fluorinated wurtzite ZnO(0001), with 5.6 bridging F per nm², surface O atom (bonded to 4 Zn; 1.7 Å below the surface's top heavy atom; one of 6 alike) by r²SCAN+rVV10 (remark: the slab has an unscreened polarization field) → O-Zn bond length (min) 1.94 Å, longest O-Zn bond distance 2.04 Å
a-InGaZnO4 with OH coverage of 6.9 nm⁻², surface O atom (bonded to 2 Zn, and to Si of the adsorbate; accepting an H bond from O; 0.8 Å below the adsorbate-free surface's top heavy atom) beside intact adsorbed SiF4, surface coverage 0.86 nm⁻² by r²SCAN+rVV10 (remark: one small patch, and a learned potential made the glass; the surface is metastable, as it has a lower form; a bond of the surface opens) → O-Zn bond length (min) 2.00 Å, longest O-Zn bond distance 2.06 Å, O–Si(ads) bond length 1.64 Å, H-bond distance as acceptor, measured to the H on the donor O 1.64 Å